First-principles data

HSE06 hybrid DFT predicts that Rb2RuBrCl5 (I4mm) has a calculated direct band gap of 1.74 eV.

r2SCAN+rVV10 gives GdBiO2I2 (P4mm) a calculated band-gap energy of 2.2 eV.

r2SCAN+U+rVV10 predicts that V2OF7 (Cm) has an electron density-of-states effective mass of 12 m_e, an effective density of states in the conduction band at room temperature of 1.1e+21 per cm³, a splitting between the lowest CB and the next like-spin CB of 0.22 eV, an absolute energy difference between the majority- and minority-spin conduction band edges of 0.19 eV, an effective mass (holes) of 14 m_e and a hole DOS mass m_dh of 17 m_e.

r2SCAN+rVV10 gives Na2PaU2Se6 (C2/m) a formation energy of -1.6 eV per atom.

r2SCAN+rVV10 predicts that Tl6SnBr8 (R-3) has an ab-plane hole mass of 2.9 m_e and a hole effective mass along c of 6.5 m_e.

r2SCAN meta-GGA predicts that RbNaSnF6 (Pbcn) has a formation energy of -3.0 eV per atom.

r2SCAN meta-GGA predicts that the 193Ir Mössbauer spectrum of Nb2Co3Ir3 (Pm) has an average isomer shift relative to Ir metal of 1.26 mm/s.

r2SCAN+rVV10 predicts that BaTaSbS6 (P312) has a modulus of rigidity (G) of 12.3 GPa, an elastic modulus of 33.8 GPa, a Poisson's ratio ν of 0.37, a mass density of 4.31 g/cm^3, a bulk modulus (K) of 39.2 GPa and a universal anisotropy of 7.1.

r2SCAN meta-GGA predicts that Sr2Pt12Ge7 (P-6) has a volume per atom of 17 Å³ per atom.

r2SCAN meta-GGA predicts that CaAgPO4 (Cmcm) has a 44 component of the elastic stiffness tensor in Voigt notation of 37.4 GPa, a 55 component of the elastic stiffness tensor in Voigt notation of 48.9 GPa and a 66 component of the elastic stiffness tensor in Voigt notation of 30.2 GPa.

r2SCAN+rVV10 gives As2Te5 (C2/m) a solar absorptance of an opaque sample of 47 %, a visible light transmittance of a 10 nm film of 16 %, a width of the photon-energy range with hyperbolic dispersion of 0.00 eV and an average interband dielectric loss factor ε″ over the 800–2500 nm band of 22.

r2SCAN+rVV10 predicts that Y2PdTe (Cmcm) has a Re(ε) at 633 nm of 3.2 and an ε″(633 nm) of 9.6.